Simulation summary

Compound, Case, Functional, Remark, Result
dissociation of adsorbed Zn(C₂H₅)(acac) into adsorbed Zn(C₂H₅) and adsorbed acetylacetonate on the (0001) surface of Ru, acac: acetylacetonate, harmonic transition-state theory on r2SCAN+rVV10//rev-vdW-DF2, the same calculation in rev-vdW-DF2 missed its lab check on barriers, "log10 of the forward rate constant in s⁻¹ at 200 °C 10.5; log10 of the forward rate constant in s⁻¹ at 300 °C 10.9; log10 of the forward rate constant in s⁻¹ at 400 °C 11.2; log10 of the backward rate constant in site⁻¹ s⁻¹ at 300 °C and unit coverages 11.5; log10 γ at 300 °C, γ = reaction probability per gas-surface collision 0.0"
the reaction Zn(C2H5)2* → Zn(C2H5)* + C2H5* on Mo(110) precovered with 14.3 Zn per nm², 1.12 nm² cell, harmonic transition-state theory on rev-vdW-DF2, "this method missed its lab check on clean surfaces' barriers; may be too fast, as any rise to the separated fragments isn't counted", "log10 of the forward rate constant in s⁻¹ at 200 °C 10.7; log10 of the forward rate constant in s⁻¹ at 300 °C 10.9; log10 of the forward rate constant in s⁻¹ at 400 °C 11.1; log10 γ at 300 °C, γ = reaction probability per gas-surface collision -0.3"